Simulation summary

| crystal | case | functional | Wiberg bond order between the central Y and the leaving O |
|---|---|---|---|
| first-TS structure for aqueous H₂O₂ etching of the Y-O bond in Y(OH)₂(H₂O)-OY(OH)₂(H₂O), modelling Y₂O₃, with the O-O bond of H₂O₂ intact | 3 further explicit waters, etchant at 1 mol/L, a path on which the metal first binds the new group; at this point: Y-O forms | ωB97M-V/SMD//B3LYP-D4 | 0.49 |